Simulation summary

Crystal  System  Theory  Remark  ΔBE (Zn 2p, same atom, with defect minus without) [eV]
bilayer of a-SiO2 on top of a-InGaZnO4  Zn atom (bonded to 4 O at 1.94 to 2.00 Å; 4.1 Å from the defect's centre; 3.1 Å into the amorphous InGaZnO4 from the interface) at a Ga vacancy with added H (charge -2; 2.9 Å into the amorphous InGaZnO4 from the interface) in a stack  HSE06 ΔSCF  atoms' shifts narrowly missed their lab check; one small model of the interface; includes a wider rearrangement of the stack  -0.89